{"compound": "bare Pt(111)", "system": "reaction CCTBA → CO* + C11H10Co2O5* (dissociative adsorption), 1.07 nm² cell", "method": "r2SCAN+rVV10", "remark": "its electronic state is in doubt", "transition-state Bader charge of the reacting Pt atom [e]": 0.04, "transition-state Bader charge of the reacting Co atom [e]": 0.61, "transition-state Bader charge of the reacting C atom [e]": 1.03}